interstitial O in amorphous InGaZnO4 (cooled at 270 K/ps), at a site where it rests at charge 0 as a peroxide ion, with O bonded to Ga at 2.05 Å, and O bonded to Zn at 1.98 Å, In at 2.28 Å, In at 2.29 Å by r2SCAN (remark: a learned potential made the glass; not checked against measurements, and a related check on crystals missed; a single hole may be bound too weakly; one site in one model; includes a lasting rearrangement of the glass; a lower form of another sort isn't counted) → effective two-electron correlation energy (U_eff) -0.34 eV